DFT results

crystal, theory, remark, "d(ad–Te), shortest, most stable site [Å]", "adatom z coordinate at its ground-state site, with the clean surface's topmost atom at z = 0 [Å]", Bader charge at the lowest-energy site [e], "abs(ms) of the adatom from Hirshfeld partitioning, lowest-energy adsorption site [μB]"
lone tantalum adatom on monolayer MoTe₂, r²SCAN+rVV10, "the adatom is metastable, as it's lower once it enters or rearranges the surface; the program warned about an electronic state", 2.68, 1.62, 0.60, 2.85